DFT results

Within LDA+U, by the generalised Bloch theorem, MnTiN2 [P3m1] is found to have a pitch length of the magnetic spiral calculated with the generalized Bloch theorem of 5.0 Å.